RhTaO4 (P2/c) by hybrid DFT (HSE06) → theoretical band gap 2.31 eV
MgCuAs (P3m1, no. 156) by r²SCAN+D3(BJ)-ATM → theoretical band gap 0.00 eV
RbSnCl2I (P-1, no. 2), (110)-oriented surface, 18.4 Å thin film by sX-LDA → theoretical band gap 3.10 eV
TiW2 (I4/mmm, no. 139) by DFT (r2SCAN) → theoretical band gap 0.00 eV
YBiO4 (C2/c, no. 15), (010)-oriented surface, 16.6 Å thin film by DFT (r2SCAN) → theoretical band gap 1.24 eV
Mo4S2TeSe5 (Pm, no. 6) by hybrid DFT (HSE06) → theoretical band gap 1.26 eV
BaPd4Ge4 (I4/m), (001) surface, 4.8 Å film by WC → theoretical band gap 0.00 eV
MgZnS2 (P3m1) by hybrid DFT (HSE06) → theoretical band gap 3.64 eV